Calculated properties

r²SCAN predicts that an Al dangling bond (backed by three N) with added OH near the interface of Si3N4 on the polar faces of Al0.25Ga0.75N (0.7 Å into the Al0.25Ga0.75N from interface 1, the metal face, (0001), of Al0.25Ga0.75N against Si3N4) (remark: one site in one model; the site was built around H, so may be tight; a lower structure may be missing; its depth differs with its charge; not checked against measurements) has a binding energy (positive if bound) relative to a free OH radical (charge 0 before and after) of 5.53 eV, a binding energy (positive if bound) relative to a free OH radical (Fermi level at the VBM of Al0.25Ga0.75N) of 3.01 eV, a binding energy (positive if bound) relative to a free OH radical (Fermi level at mid-gap of Al0.25Ga0.75N) of 4.46 eV and a binding energy (positive if bound) relative to a free OH radical (Fermi level at the CBM of Al0.25Ga0.75N) of 5.53 eV.
DD-r2SCAN + one-dimensional multiphonon theory with HSE06 coupling gives a defect pair of an oxygen vacancy and substitutional nitrogen on the oxygen site in alpha-Al$_2$O$_3$ (net spin 1 μB at charge 0 and 0 μB at charge -1) (remark: such values missed their lab check badly, and real capture can be far faster) a direct multiphonon capture cross-section at 300 K (electron capture at charge 0) of 1.1e-22 cm².
BEEF-vdW on rev-vdW-DF2 geometries gives an ordered monolayer of the alcohol C4H10O (R-OH → RO* + ½ H2, R = butyl) on clean (100) facet of TiN (4.48 molecules per nm², 2 per cell) (remark: not checked against measurements) a reaction energy per molecule (from the uncoated surface and the gas, negative if favourable) of -1.34 eV and a work function of the uncoated surface of 3.14 eV.
CCSD(T)//ωB97X-D3(BJ) gives the gas-phase dissociation ZrCl3(OAc) → ZrCl3 + OAc (remark: not checked against measurements) a bond dissociation energy at 0 K of 5.44 eV.
r2SCAN ΔSCF on r2SCAN+rVV10 geometries gives a surface Al atom (bonded to 3 N, and to N of the adsorbate; 1.7 Å below the adsorbate-free surface's top heavy atom) beside intact adsorbed pyridine on AlN(0001) with 3/4 ML of F (1 ML = one per top-layer Al atom) (coverage 1.00 per nm²) (remark: its lab check passed, but had no case like this; the slab has an unscreened polarization field; the slab's own field lowers the top's lines by roughly 0.55 eV against the substrate's; its calibration, in a metal, may not carry over; a bond of the surface opens) a core-level Al 2p3/2 binding energy (from the vacuum level of the adsorbate-free surface, calibrated to one measured line) of 80.05 eV.
r2SCAN molecular dynamics gives the recoil ejection of F from the surface of initially bare Al(110), then modified (added F: 8.9 per nm²) (kick along the outward normal to the F atom, which has 1 F-Al bond to the surface and is outermost, 0.90 nm² cell at 0 K, one trajectory after a recoil of 8.492 eV) a gain in potential energy (at 6.02 fs) of 1.67 eV, a gain in potential energy (at 13.06 fs) of 3.60 eV, a gain in potential energy (at 20.13 fs) of 4.86 eV, a gain in potential energy (at 30.59 fs) of 5.99 eV, a gain in potential energy (at 43.24 fs) of 6.59 eV and a gain in potential energy (at 57.59 fs) of 6.60 eV.
ωB97X-D3(BJ) gives the reactant complex (RC) for the ligand-exchange reaction Rh(CH$_3$)F$_5$ + Al(CH$_3$)$_3$ → Rh(CH$_3$)$_2$F$_4$ + Al(CH$_3$)$_2$F in the gas phase (quartet) a Rh-F distance (bond that the reaction breaks) of 2.24 Å, a Rh-F Mayer bond order (bond that the reaction breaks) of 0.22, a Al-C distance (bond that the reaction breaks) of 1.95 Å, a Al-C Mayer bond order (bond that the reaction breaks) of 1.10, a Rh-C distance (bond that the reaction forms) of 4.22 Å and a Rh-C Mayer bond order (bond that the reaction forms) of 0.00.
HSE06//r2SCAN+rVV10 gives O/H-Ge(111) (one H atop every surface Ge, 0.8 O per nm²) (1.25 nm² cell) (remark: r2SCAN+rVV10 missed its lab check on level shifts) a shift of the vacuum level from the unmodified surface (against the potential deep in the slab) of 0.08 eV.
LAK on r2SCAN+rVV10 geometries gives Zr-doped 2H-MoSe$_2$ (P63/mmc) with 4.17% of Mo sites substituted (6.7×10²⁰ cm⁻³) (bulk layered crystal, periodic array of neutral dopants, at the undoped r2SCAN+rVV10 lattice, no spin-orbit coupling) (remark: not checked against measurements) a shift on doping of the lowest level into which the valence band edge splits of -0.530 eV, a spectral weight of the lowest level into which the valence band edge splits of 12 %, a shift on doping of the second-lowest level into which the valence band edge splits of 0.121 eV and a spectral weight of the second-lowest level into which the valence band edge splits of 86 %.
r2SCAN+rVV10 gives the etch step (*O)SiF3 + Cl2(g) → *OCl + SiClF3(g) (Cl2 breaking the last Si-O back bond; once the site has reacted with 2 HF) on amorphous SiO2 with 4.1 F per nm² (at a site where one Si atom starts bonded to F at 1.56, F at 1.57, F at 1.57, O at 1.60 Å, 1.45 nm² cell) (remark: this method missed its lab check on barriers; a lower path may exist; one patch of a glass that a learned potential made; one site of one small amorphous model; the surface is metastable, as it has a lower form) an activation barrier (from the adsorbed state) of 2.99 eV, a transition-state energy (relative to the separated reactants) of 2.74 eV, a reverse barrier (from the adsorbed products) of 1.28 eV and an overall barrier (largest rise from any state to a later one, desorption included) of 2.99 eV.
r²SCAN gives near-interfacial V_O defect with one Cl atom added, a-HfO$_2$ on a-SiO$_2$ (2.7 Å into the amorphous HfO2 from interface 1) (remark: one site in one model; includes a wider rearrangement of the stack; a lower structure may be missing; not checked against measurements) a binding energy (positive if bound) relative to a free Cl atom (charge +2 before and after) of 0.08 eV, a binding energy (positive if bound) relative to a free Cl atom (Fermi level at the VBM of amorphous HfO2) of 0.19 eV and a binding energy (positive if bound) relative to a free Cl atom (Fermi level at mid-gap of amorphous HfO2) of 2.41 eV.
LAK on r2SCAN geometries gives an O atom (bonded to 2 In and 2 Ga; 3.63 Å from the defect) at interstitial H (charge +1; as a hydroxyl; nearest metals Ga at 2.5 Å, In at 2.5 Å, In at 2.6 Å, In at 2.6 Å and In at 3.1 Å) in a-In-Ga-O (cation ratio In:Ga = 3:1) (remark: such values missed their lab check; a learned potential made the glass) a quadrupole coupling C_Q of ¹⁷O of 2.93 MHz.